| crystal | case | functional | highest Hirshfeld spin population on one dimethylamido ligand | Hirshfeld spin population on the formato ligand |
|---|---|---|---|---|
| gaseous Ti(NMe2)3(O2CH)⁺ | doublet, cation of: tris(dimethylamido)(formato)titanium | ωB97X-D3(BJ) | 0.91 | 0.00 |